rhombohedral Mg₂Zn₃O₅ [R-3m] was studied in vdW-DF2 (remark: doubtful: it includes the strain energy of another functional's geometry), where its E_form equals -2.1 eV atom⁻¹.